DFT results

According to rev-vdW-DF2//r2SCAN+rVV10, the reaction C4H10O3P* + H2O → BuPO3H2 + OH* at a full inhibitor layer of butylphosphonic acid (bound by BuPO3H2 → PC4H10O3* + ½ H2; 5.7 per nm²) on bare Ru(0001) (1.57 nm² cell) (remark: r2SCAN+rVV10 missed its lab check on layers' densities and losses; a higher saddle may lie on the way; a lower path may exist) has an energy of the transition state with respect to the separated reactants of 1.20 eV.
According to rev-vdW-DF2//r2SCAN+rVV10, the reaction MoF6 → MoF5* + F* at a full inhibitor layer of acetic acid (bound by AcOH + NH2* → C2H3O2* + NH3; 4.3 per nm²) on a-Si3N4 surface bearing 4.3 NH2 groups and 4.3 NH groups per nm² (in-plane cell area 1.16 nm²) (remark: not checked against measurements; from a constrained structure, not a true saddle; its edge-sharing tetrahedra may be unusually reactive; one patch of a glass that a learned potential made; the slab has a lower form) has an energy of the transition state with respect to the separated reactants of 0.09 eV, an activation energy E_a referenced to the adsorbed state of 0.53 eV and a change in transition-state energy on inhibition, inhibited minus uninhibited, most favourable site on each surface of 0.53 eV.
According to r2SCAN+rVV10, the reaction Hf(NMe2)4 → C8H23HfN4* + H* (by C-H scission; Hf(NMe2)4 = tetrakis(dimethylamido)hafnium) at a full inhibitor layer of butanal (bound by butanal → C4H7O* + H*; 3.8 per nm²) on bare C54-TiSi2(001) (1.57 nm² cell) (remark: not checked against measurements; an unconfirmed saddle; the inhibitors move aside, over an unknown barrier; the slab has a lower form) has an energy of the transition state with respect to the separated reactants of 0.08 eV, an activation energy E_a referenced to the adsorbed state of 1.07 eV and a change in transition-state energy on inhibition, inhibited minus uninhibited, most favourable site on each surface of 2.54 eV.
At the r2SCAN+rVV10 level, the reaction [C2H2N3]* + MoO2Cl2 → Cl* + [C2H2N3]MoO2Cl* at a full inhibitor layer of 1,2,4-triazole (bound by triazole → C2H2N3* + ½ H2; 5.6 per nm²), less one molecule per cell, on bare TiN(100) (1.78 nm² cell) (remark: not checked against measurements) shows an energy of the transition state with respect to the separated reactants of -0.85 eV and an activation energy E_a referenced to the adsorbed state of 1.15 eV.
At the optB88-vdW//r2SCAN+rVV10 level, the reaction [C4H9O3P]H* + Mo(NtBu)2(NMe2)2 → [C4H9O3P]Mo(NtBu)2(NMe2)* + HNMe2 (Mo(NtBu)2(NMe2)2 = bis(tert-butylimido)bis(dimethylamido)molybdenum) at a full inhibitor layer of butylphosphonic acid (bound by BuPO3H2 + OH* → PC4H10O3* + H2O; 5.4 per nm²) on amorphous Al2O3 with 7.2 OH per nm² (1.11 nm² cell) (remark: not checked against measurements; one patch of a glass that a learned potential made; the reference layer relaxed to a lower form; the slab has a lower form) shows an energy of the transition state with respect to the separated reactants of 0.00 eV.
According to r2SCAN+rVV10, the reaction O-[C5H13O2Si]* + Hf(NMe2)4 → O-Hf(NMe2)3* + [C5H13O2Si]NMe2* (Hf(NMe2)4 = tetrakis(dimethylamido)hafnium) at a full inhibitor layer of trimethoxy(propyl)silane (bound by Si(nPr)(OMe)3 + H* → SiC5H13O2* + CH4O; 2.5 per nm²) on amorphous HfO2 surface bearing 6.7 OH groups per nm² (in-plane cell area 1.19 nm²) (remark: not checked against measurements; from a constrained structure, not a true saddle; one patch of a glass that a learned potential made) has an energy of the transition state with respect to the separated reactants of 2.65 eV and an activation energy E_a referenced to the adsorbed state of 3.34 eV.
According to r2SCAN+rVV10, the reaction [C4H9S]* + HfCp2Cl2 → Cl* + [C4H9S]Hf(C5H5)2Cl (HfCp2Cl2 = dichlorobis(cyclopentadienyl)hafnium) at a full inhibitor layer of butanethiol (bound by BuSH → C4H9S* + ½ H2; 6.1 per nm²) on bare Cu(111) surface (in-plane cell area 1.48 nm²) (remark: not checked against measurements; a structure isn't fully relaxed; an inhibitor lifts off the surface, over an unknown barrier; from a constrained structure, not a true saddle; its electronic state is in doubt) has an energy of the transition state with respect to the separated reactants of 2.71 eV and an activation energy E_a referenced to the adsorbed state of 3.16 eV.
According to r2SCAN+rVV10, the reaction O-[C3H9Si]* + MoOCl4 → O-MoCl4(O[C3H9Si])* at a full inhibitor layer of (dimethylamino)trimethylsilane (bound by SiMe3(NMe2) + H* → SiC3H9* + C2H7N; 2.8 per nm²) on amorphous SiO2 surface bearing 4.1 OH groups per nm² (in-plane cell area 1.45 nm²) (remark: not checked against measurements; one patch of a glass that a learned potential made; the slab has a lower form) has an energy of the transition state with respect to the separated reactants of 1.44 eV, an activation energy E_a referenced to the adsorbed state of 1.94 eV and an energy change of reaction from isolated reactants to adsorbed products of -0.03 eV.
According to optB88-vdW//r2SCAN+rVV10, the reaction O-[C3H9Si]* + Ti(NMe2)4 → O-Ti(NMe2)3* + [C3H9Si]NMe2 (Ti(NMe2)4 = tetrakis(dimethylamido)titanium) at a full inhibitor layer of (dimethylamino)trimethylsilane (bound by SiMe3(NMe2) + H* → SiC3H9* + C2H7N; 3.4 per nm²), less one molecule per cell, on amorphous TiO2 with 4.1 OH per nm² (1.46 nm² cell) (remark: not checked against measurements; one patch of a glass that a learned potential made) has an energy of the transition state with respect to the separated reactants of 1.13 eV, an activation energy E_a referenced to the adsorbed state of 2.21 eV, an energy change of reaction from isolated reactants to adsorbed products of -0.82 eV and a reaction energy from the separated reactants to the separated products of -0.41 eV.
According to r2SCAN+rVV10, the reaction Hf(NMe2)4 → C8H23HfN4* + H* (by C-H scission; Hf(NMe2)4 = tetrakis(dimethylamido)hafnium) at a full inhibitor layer of butyl(dimethylamino)dimethylsilane (bound by SiMe2(nBu)(NMe2) → SiC8H20N* + ½ H2; 2.0 per nm²) on bare W(110) surface (in-plane cell area 1.48 nm²) (remark: not checked against measurements; an unconfirmed saddle; the inhibitors move aside, over an unknown barrier) has an energy of the transition state with respect to the separated reactants of 0.58 eV, an activation energy E_a referenced to the adsorbed state of 1.50 eV and a change in transition-state energy on inhibition, inhibited minus uninhibited, most favourable site on each surface of 4.20 eV.
At the ωB97M-V//r2SCAN+rVV10 level, the reaction O-[C4H12NSi]* + Ru(EtCp)2 → O-Ru(EtCp)* + [C4H12NSi]EtCp (Ru(EtCp)2 = bis(ethylcyclopentadienyl)ruthenium) at a full inhibitor layer of bis(dimethylamino)dimethylsilane (bound by SiMe2(NMe2)2 + H* → SiC4H12N* + C2H7N; 3.1 per nm²) on amorphous Ta2O5 with 4.7 OH per nm² (1.27 nm² cell) (remark: not checked against measurements; from a constrained structure, not a true saddle; one patch of a glass that a learned potential made; the slab has a lower form) shows an energy of the transition state with respect to the separated reactants of 5.32 eV and an activation energy E_a referenced to the adsorbed state of 6.07 eV.
At the rev-vdW-DF2//r2SCAN+rVV10 level, the reaction MoOCl4 → MoCl4* + O* at a full inhibitor layer of aniline (bound by aniline → C6H6N* + ½ H2; 2.6 per nm²) on bare Mo(110) surface (in-plane cell area 1.54 nm²) (remark: not checked against measurements; from a constrained structure, not a true saddle) shows an energy of the transition state with respect to the separated reactants of -0.56 eV and a change in transition-state energy on inhibition, inhibited minus uninhibited, most favourable site on each surface of 5.09 eV.
At the r2SCAN+rVV10 level, the reaction Si-N + NH3 → Si-NH2 + H-N of one molecule with one Si-N bond in hydrogenated amorphous silicon nitride (SiN:H) with 20% H (modelled as Si44N62H26) (mean over 3 typical bonds) (remark: barely checked against measurements; the glass is a bond-switching model; probably about 0.2 eV too low, to judge by coupled cluster on molecules; at some sites the attacked bond doesn't fully break) shows a transition-state energy relative to the gas-phase molecule and pristine glass of 3.35 eV and a barrier to reaction from the molecule's energetically most favourable state beside the bond of 3.18 eV.
At the optB88-vdW//r2SCAN+rVV10 level, the reaction [C6H5N]H* + Ru(EtCp)2 → [C6H5N]Ru(EtCp)* + EtCpH (Ru(EtCp)2 = bis(ethylcyclopentadienyl)ruthenium) at a full inhibitor layer of aniline (bound by aniline + OH* → C6H6N* + H2O; 2.3 per nm²), less one molecule per cell, on hydroxylated m-ZrO2(-111) slab carrying 4.5 bridging OH per nm² (in-plane cell area 1.33 nm²) (remark: not checked against measurements) shows an energy of the transition state with respect to the separated reactants of 1.42 eV, an activation energy E_a referenced to the adsorbed state of 2.89 eV, an energy change of reaction from isolated reactants to adsorbed products of 0.84 eV and a reaction energy from the separated reactants to the separated products of 0.68 eV.
According to r2SCAN+rVV10, the reaction [C6H6N]* + Ru(EtCp)2 → EtCp* + [C6H6N]Ru(EtCp) (Ru(EtCp)2 = bis(ethylcyclopentadienyl)ruthenium) at a full inhibitor layer of aniline (bound by aniline + OH* → C6H6N* + H2O; 4.2 per nm²) on Cu2O(100) with a bridging OH density of 5.6 nm⁻², as a model of the native oxide on Cu (in-plane cell area 1.43 nm²) (remark: not checked against measurements; a surface atom is drawn up, over an unknown barrier; from a constrained structure, not a true saddle) has an energy of the transition state with respect to the separated reactants of 4.77 eV and an activation energy E_a referenced to the adsorbed state of 5.47 eV.